Computed values

Crystal, System, Method, Remark, Result
interstitial C at the asymmetric 35.4° grain boundary (1 -4 1)/(-11 -4 5) (Σ27) in fcc Cu, "site ranked 47 of 65 from the most stable by a learned potential, 1.23 solute atoms per nm²", r2SCAN + Landauer transport, this method missed its lab check on pure metals' clean boundaries, change in specific resistance relative to the clean grain boundary 0.109 fΩ m²; ASR (area-specific resistance) 0.276 fΩ m²; mean electron reflection probability 23.8 %; Landauer conductance per unit cross-sectional area 0.8617 ×10¹⁵ S/m²
CsCl-type RuAl Σ3 (112)[1-10] symmetric tilt boundary with Cu replacing Al, 1.15 solute atoms per nm², LAK + Landauer transport, "the same calculation in r2SCAN missed its lab check on pure metals' clean boundaries; a lower, rearranged form isn't counted; may not be converged", change in specific resistance relative to the clean grain boundary 0.080 fΩ m²; ASR (area-specific resistance) 0.777 fΩ m²; mean electron reflection probability 51.4 %; Landauer conductance per unit cross-sectional area 0.6621 ×10¹⁵ S/m²
Mn substituting for Cu at the (211) twin boundary in θ-CuAl2, 1.36 solute atoms per nm², PBEsol + Landauer transport, the same calculation in r2SCAN missed its lab check on pure metals' clean boundaries; may include another fault beside the boundary; what a magnetic solute adds depends strongly on the functional; the functionals differ on the solute's moment; may not be converged, change in specific resistance relative to the clean grain boundary 0.124 fΩ m²; ASR (area-specific resistance) 0.990 fΩ m²; mean electron reflection probability 49.4 %; Landauer conductance per unit cross-sectional area 0.4990 ×10¹⁵ S/m²
Sn at the Σ3 (112)[1-10] symmetric tilt grain boundary (coherent twin) in bcc Mo, "substituting for Mo, 8.22 solute atoms per nm²", r2SCAN + Landauer transport, this method missed its lab check on pure metals' clean boundaries; the solute changed the boundary's structure; may not be converged, change in specific resistance relative to the clean grain boundary 0.544 fΩ m²; ASR (area-specific resistance) 1.20 fΩ m²; mean electron reflection probability 59.1 %; Landauer conductance per unit cross-sectional area 0.4906 ×10¹⁵ S/m²
CsCl-type NiAl Σ3 (112)[1-10] symmetric tilt boundary with Mg replacing Al, 2.49 solute atoms per nm², PBEsol + Landauer transport, the same calculation in r2SCAN missed its lab check on pure metals' clean boundaries; may not be converged, change in specific resistance relative to the clean grain boundary 0.026 fΩ m²; ASR (area-specific resistance) 0.306 fΩ m²; mean electron reflection probability 24.3 %; Landauer conductance per unit cross-sectional area 0.7945 ×10¹⁵ S/m²
Cu-decorated Σ5 (210)[001] symmetric tilt GB in face-centred cubic Al, "interstitial, 1.12 solute atoms per nm²", PBEsol + Landauer transport, the same calculation in r2SCAN missed its lab check on pure metals' clean boundaries; may not be converged, change in specific resistance relative to the clean grain boundary -0.002 fΩ m²; ASR (area-specific resistance) 0.384 fΩ m²; mean electron reflection probability 36.4 %; Landauer conductance per unit cross-sectional area 0.9494 ×10¹⁵ S/m²
B-decorated Σ7(321)/[-111] STGB in fcc-Ir, "interstitial, 3.62 solute atoms per nm²", PBEsol + spin-orbit coupling + Landauer transport, the same calculation in r2SCAN missed its lab check on pure metals' clean boundaries; may not be converged, change in specific resistance relative to the clean grain boundary -0.088 fΩ m²; ASR (area-specific resistance) 0.654 fΩ m²; mean electron reflection probability 55.6 %; Landauer conductance per unit cross-sectional area 0.8491 ×10¹⁵ S/m²
Cl substituting for Co at the Σ5 (310)[001] symmetric tilt grain boundary in fluorite CoSi2, 1.12 solute atoms per nm², r2SCAN + Landauer transport, this method missed its lab check on pure metals' clean boundaries; a lower structure may exist; may not be converged, change in specific resistance relative to the clean grain boundary 0.030 fΩ m²; ASR (area-specific resistance) 2.38 fΩ m²; mean electron reflection probability 65.5 %; Landauer conductance per unit cross-sectional area 0.2747 ×10¹⁵ S/m²
C-doped asymmetric (10 -9 -1 7)/(5 -11 6 7) grain boundary (22°) in hcp Ru, "lowest arrangement found, 6.75 solute atoms per nm²", r2SCAN + Landauer transport, this method missed its lab check on pure metals' clean boundaries, change in specific resistance relative to the clean grain boundary 0.093 fΩ m²; ASR (area-specific resistance) 0.755 fΩ m²; ⟨R⟩ for electrons impinging from the (10 -9 -1 7) grain 54.0 %; ⟨R⟩ for electrons impinging from the (5 -11 6 7) grain 55.1 %; Landauer conductance per unit cross-sectional area 0.7225 ×10¹⁵ S/m²
interstitial B at the (112)[1-10] symmetric tilt grain boundary in C11b MoSi2, 2.44 solute atoms per nm², r2SCAN + Landauer transport, "this method missed its lab check on pure metals' clean boundaries; may not be converged; sensitive to the cell, as the crystal has few channels", change in specific resistance relative to the clean grain boundary -2.8 fΩ m²; ASR (area-specific resistance) 12.1 fΩ m²; mean electron reflection probability 61.1 %; Landauer conductance per unit cross-sectional area 0.05065 ×10¹⁵ S/m²
interstitial oxygen impurity at the (111) twin plane of NiSi (MnP prototype), 0.88 solute atoms per nm², PBEsol + Landauer transport, the same calculation in r2SCAN missed its lab check on pure metals' clean boundaries; may not be converged, change in specific resistance relative to the clean grain boundary 0.060 fΩ m²; ASR (area-specific resistance) 1.53 fΩ m²; mean electron reflection probability 48.7 %; Landauer conductance per unit cross-sectional area 0.3190 ×10¹⁵ S/m²
Al substituting for Rh at the asymmetric 52.2° grain boundary (3 -4 0)/(2 -11 10) (Σ75) in CsCl-type RhAl, "lowest arrangement found, 1.5 antisite atoms per nm²", PBEsol + Landauer transport, the same calculation in r2SCAN missed its lab check on pure metals' clean boundaries; includes any change in the boundary's own structure; a lower structure may exist, change in specific resistance relative to the clean grain boundary -1.25 fΩ m²